Crystal & System & Functional & Remark & Mixing energy relative to isostructural VSnSe$_{4}$ and VSnS$_{4}$ sheets [meV atom⁻¹] \\
\hline
S$_{3}$SeSnV & 2D slab & PBEsol & doubtful: the cell and its end members may not have kept one structure & -11.23 \\